First-principles data

Q: What does r2SCAN meta-GGA give for the (100) surface of HfNbAl2 in I4/mmm?
A: The work function is 3.98 eV.

Q: What does r2SCAN meta-GGA give for the (201) surface of Be8BCl3F16 in Pmm2?
A: The surface energy is 0.21 J/m².

Task: estimate the r2SCAN meta-GGA result for a (100) slab of CaSc7V7O28(SO4) in Fmm2.
Answer: surface energy 0.58 J/m²

Q: What does r2SCAN meta-GGA give for Pd4Bi in R-3m?
A: The formation energy is -0.20 eV per atom.

Q: What does r2SCAN meta-GGA give for HgBe3Te4 in I-42m?
A: The volume is 25.4 Å³ per atom.

Task: estimate the r²SCAN+rVV10 result for NbSe3Br in C2/m.
Answer: calculated least direct gap 0.70 eV

Q: What does r2SCAN meta-GGA give for Nb4O5 in P42/nmc?
A: The elongation of the equilibrium shape is 1.05, the flatness of the equilibrium shape is 1, the mean surface energy of the equilibrium shape is 1.57 J/m², the formation energy of a 5 nm particle is -2.253 eV per atom and the sphericity of the equilibrium shape is 0.90.

Q: What does a learned potential, on slabs that it relaxed and DFT didn't give for AgHg2AlO4 in P2/c?
A: The mean surface energy of the equilibrium shape, from slabs that a learned potential relaxed and DFT didn't is 0.56 J/m², the share of the equilibrium shape on its main form of face, from slabs that a learned potential relaxed and DFT didn't is 47 %, the flatness of the equilibrium shape, from slabs that a learned potential relaxed and DFT didn't is 1.04, the elongation of the equilibrium shape, from slabs that a learned potential relaxed and DFT didn't is 1.57 and the sphericity of the equilibrium shape, from slabs that a learned potential relaxed and DFT didn't is 0.88.